DFT results

Within r²SCAN + SOC, electrons in UOF4 (R3m) (remark: The electrons are so heavy that they may hop rather than move in bands, which the calculation assumes) is found to have a highest power factor normalised by the relaxation time at 300 K of 1.9 ×10¹⁰ W/(m K² s), a highest power factor normalised by the relaxation time at 600 K of 1.8 ×10¹⁰ W/(m K² s) and a highest power factor normalised by the relaxation time at 900 K of 1.7 ×10¹⁰ W/(m K² s). Within r²SCAN+U and HSE06, low-temperature 4H-strontium manganite is found to have a centre of the most intense infrared absorption band of 357 1/cm, a maximum IR mode intensity of 1233 km/mol, a total infrared absorption intensity of 5819 km/mol and a wavenumber of the highest-lying longitudinal polar phonon of 819 1/cm.